{"formula": "rhombohedral La2SnTe", "sg": "R-3m, rhombohedral", "xc": "r²SCAN+rVV10", "shear modulus [GPa]": 28, "Young's modulus [GPa]": 71}
{"formula": "orthorhombic Ba2H4Pd", "sg": "Pnma, orthorhombic", "case": "(0 1 0)-oriented surface", "xc": "r²SCAN+rVV10", "semilocal electron affinity [eV]": 1.58, "semilocal ionisation energy [eV]": 3.44}
{"formula": "orthorhombic MgOZr3", "sg": "Cmcm, orthorhombic", "xc": "PBEsol", "shear modulus [GPa]": 64, "Young's modulus [GPa]": 160}
{"formula": "orthorhombic Al9Co3Nd2", "sg": "Cmcm, orthorhombic", "xc": "r²SCAN", "remark": "4f levels left out", "calculated band gap [eV]": 0.00}